## AgAuRe2O8 in I-4
DFT (PBEsol) results
remark: doubtful
average ε∞: 6.534
static refractive index n(0) averaged over directions: 2.556

## CdMg2ZnO4 in Pm
DFT (PBEsol) results
average ε∞: 4.057
static refractive index n(0) averaged over directions: 2.014

## MgZnSe2 in R3m
PBEsol+D3(BJ) results
average ε∞: 6.011

## NaLiO in F-43m
DFT (PBEsol) results
average ε∞: 3.058
static refractive index n(0) averaged over directions: 1.749
Δn (ne − no): 0.000